DFT results

InGaZnO4 (amorphous, low density, 5.53 g/cm³), Ga atom (with a share of the trapped electrons; neighbours O at 1.92, 1.92 and 1.96 Å; nearest metal Zn at 2.51 Å; 1.74 Å from the defect) at an O vacancy (charge 0; the missing O was bonded to 1 In, 2 Ga and 1 Zn; nearest metals Zn at 1.5 Å, Ga at 1.7 Å, Ga at 2.3 Å, In at 2.4 Å and Ga at 3.7 Å); LAK on r²SCAN geometries (remark: such values missed their lab check; a learned potential made the glass); ⁷¹Ga quadrupole coupling C_Q (eQV_zz/h): 16.8 MHz; η (EFG): 0.37